Computed values

Formula & Symmetry & Case & Method & Remark & Result \\
\hline
orthorhombic LaBiAl$_{2}$O$_{6}$ (lanthanum bismuth aluminum oxide) & Cmc2$_{1}$, orthorhombic & - & DFT (r2SCAN) & - & density 7.54 g/cm³; energy above competing phases 38 meV/atom; cohesive energy 5.97 eV/atom \\
orthorhombic ZnBeS$_{2}$ (zinc beryllium sulfide) & Pca2$_{1}$, orthorhombic & - & r2SCAN, without spin-orbit coupling, over all directions & - & electron effective mass 0.48 electron masses \\
monoclinic La$_{2}$UO$_{6}$ (lanthanum uranium oxide) & C2/m, monoclinic & - & a search for hops corrected in HSE06 (with a learned potential, which alone relaxed some or all structures) & here with no correction for the supercell's size & migration barrier for O by vacancies in all three directions, by HSE06 1.35 eV \\
trigonal Ti$_{2}$Ga$_{2}$N (titanium gallium nitride) & P$\bar{3}$m1, trigonal & - & r2SCAN+rVV10 & - & magnetic moment 0.0 μB per atom \\
trigonal ThAl$_{2}$Ge$_{2}$ (thorium aluminum germanide) & P$\bar{3}$m1, trigonal & - & DFT (r2SCAN) & - & magnetic moment 0.0 μB per atom \\
Co3Ge & P-6m2 & - & DFT (PBEsol) & - & formation energy 0.1 eV per atom \\
Cs2GeCl4 & Pnma & gap: HSE06 & the Bethe-Salpeter equation (on r2SCAN's bands) & - & binding energy of the lowest singlet exciton by the Bethe-Salpeter equation 1.367 eV; height of the first bright exciton above the lowest singlet 0.000 meV; separation of the lowest singlet from the first that isn't dark 0.000 meV; total oscillator strength of the first bright exciton 0.54 per nm³; best-polarised oscillator strength of the first bright exciton 1.6 per nm³; height of the lowest singlet exciton above the lowest triplet 916.2 meV \\
trigonal Y$_{4}$CaSi$_{3}$O$_{13}$ & P$\bar{3}$, trigonal & - & hybrid DFT (HSE06) & - & calculated band gap 6.5 eV \\
rhombohedral Mg$_{3}$WO$_{6}$ (magnesium tungsten oxide) & R$\bar{3}$, rhombohedral & (21$\bar{3}$4) surface & DFT (r2SCAN) & - & surface energy 1.3 J/m² \\
cubic Al$_{5}$RbCSe$_{6}$ & F$\bar{4}$3m, cubic & - & r2SCAN+rVV10 & - & density 4.11 g/cm³; cohesive energy 4.33 eV/atom \\
LuTmCl₆ & C2/c & (110) slab & the study of adsorption in HSE06 (starting from r2SCAN's structures) & - & adsorption energy of CO by HSE06 -0.42 eV \\
tetragonal LiPaO$_{3}$ (lithium protactinium oxide) & I4$_{1}$/amd, tetragonal & - & r2SCAN+rVV10 & - & shear modulus 70 GPa; Young's modulus 183 GPa \\
tetragonal TlZn$_{7}$CuNi$_{10}$Te$_{2}$ & I4mm, tetragonal & - & DFT (r2SCAN) & the magnetic order is undecided & magnetic moment 0.0 μB per atom \\
KAlGeO4 & P21 & - & DFT (r2SCAN) & - & formation energy -2.5 eV per atom \\
rhombohedral TlRhS$_{2}$ (thallium rhodium sulfide) & R$\bar{3}$m, rhombohedral & - & r2SCAN+rVV10 & - & magnetic moment 0.0 μB per atom \\
monoclinic CaPbV$_{2}$O$_{8}$ (calcium lead vanadium oxide) & C2, monoclinic & - & DFT (r2SCAN) & - & formation energy -2.3 eV per atom \\